Calculated properties

Q: What does r2SCAN meta-GGA give for CaLaMg2 (space group P4/mmm)?
A: The average QTAIM atomic volume of Ca is 18.1 Å3, the average QTAIM atomic volume of La is 34.7 Å3 and the average QTAIM atomic volume of Mg is 36.8 Å3.

Task: estimate the r2SCAN meta-GGA result for Ni2Rh7 (space group P-31m).
Answer: 3d orbital population per Ni atom (occupied states) 8.7, Ni 3d-band center vs. EF (occupied states) -2.26 eV, 4d orbital population per Rh atom (occupied states) 8.2 and Rh 4d-band center vs. EF (occupied states) -3.09 eV

Task: estimate the r2SCAN meta-GGA result for Mg8CuGa2 (space group C2/m).
Answer: DOS at the Fermi level 0.32 per eV per atom

Task: estimate the r2SCAN meta-GGA result for Sc4InN2S (space group P-6m2).
Answer: interband contribution to ε2 at 0.5 eV 19, interband contribution to ε2 at 0.75 eV 14, interband contribution to ε2 at 1 eV 14, interband contribution to ε2 at 1.25 eV 14, interband contribution to ε2 at 1.5 eV 9.7 and interband contribution to ε2 at 2 eV 9.4

Task: estimate the r2SCAN meta-GGA result for HfTiMn2 (space group Fm-3m).
Answer: magnetic moment 0.89 Bohr magnetons per atom

Q: What does r2SCAN meta-GGA give for Mg3ZrAg2 (space group P4/mmm)?
A: The shear modulus is 36.9 GPa, the E-modulus is 94.2 GPa, the Poisson ratio (ν) is 0.28, the calculated density is 5.38 g/cm3, the bulk modulus (K) is 69.9 GPa and the universal anisotropy index (5G_V/GR + KV/KR − 6) is 1.1.

Task: estimate the r2SCAN meta-GGA result for Gd3Zn11 (space group Immm).
Answer: perceptual lightness L* 81, CIELAB a* -1, b* (CIELAB color) 2 and chroma in the CIE L*a*b* colour space 3

Task: estimate the r²SCAN+rVV10 result for BaEuI2Br2 (space group P2/c).
Answer: electric field gradient Vzz at Ba 2.30 ×10²¹ V/m², EFG asymmetry (Ba) 0.88, Ba quadrupolar coupling constant CQ (absolute value) 13.1 MHz, highest Ba NQR frequency 7.35 MHz, electric field gradient Vzz at Eu -5.67 ×10²¹ V/m² and EFG asymmetry (Eu) 0.22